DFT results

Within WC, MgAlInTe4 (magnesium aluminum indium telluride) (#40) (remark: doubtful: it includes the strain energy of another functional's geometry) is found to have an E_mix (ref. MgAl2Te4 and MgIn2Te4, both Ama2) of 2.505 meV/atom.